RhP3O9 (space group P-1) | r2SCAN | bulk modulus: 27 GPa
AlSiSr<sub>2</sub> (space group Amm2, orthorhombic) | r2SCAN | bulk modulus: 38 GPa
FeMgSn<sub>4</sub> (space group I4/mcm, tetragonal) | r2SCAN | bulk modulus: 56 GPa
GaMgO<sub>4</sub>V (space group P4<sub>1</sub>22, tetragonal) | r2SCAN+U | bulk modulus: 193 GPa
La4Zr3O12 (space group P1) | r2SCAN | bulk modulus: 111 GPa
Ba2Zn (space group I4/mmm) | r2SCAN+rVV10 | bulk modulus: 16 GPa
NbRhSi (space group Pnma, orthorhombic) | r2SCAN | bulk modulus: 239 GPa
AuCMnSc<sub>2</sub> (space group P4/mmm, tetragonal) | r2SCAN | bulk modulus: 122 GPa
N<sub>4</sub>Ta<sub>2</sub>Y (space group Cmcm, orthorhombic) | r2SCAN | bulk modulus: 268 GPa
AgCuGa<sub>2</sub>Y<sub>2</sub> (space group P3m1, trigonal) | r2SCAN | bulk modulus: 84 GPa
Ge<sub>3</sub>InSr<sub>2</sub>Zn<sub>4</sub> (space group P-4m2, tetragonal) | r2SCAN | bulk modulus: 62 GPa
GaMnV<sub>6</sub> (space group Pm-3, cubic) | r2SCAN | bulk modulus: 167 GPa